{"compound": "ordered Ge0.3125Si0.6875", "space_group": "#8", "system": "neutral missing germanium atom (VGe) (site 2 of 5), 32-atom cell", "method": "HSE", "calculated gap between filled and empty levels [eV]": 0.000}
{"compound": "SrBi2O4", "space_group": "#12", "system": "rhodium-for-bismuth substitution (RhBi) (site 2 of 2), 1 in 8", "method": "EV93", "calculated gap between filled and empty levels [eV]": 0.671}
{"compound": "AgCoF4", "space_group": "#65", "system": "tin-for-cobalt substitution (SnCo), 1 in 4", "method": "r2SCANh", "remark": "not the ground state", "calculated gap between filled and empty levels [eV]": 0.000, "net spin moment of the cell [μB]": 11, "largest spin moment on one atom [μB]": 3.193}
{"compound": "GeSb4Se4", "space_group": "P-3m1", "method": "HSE", "calculated gap between filled and empty levels [eV]": 0.000}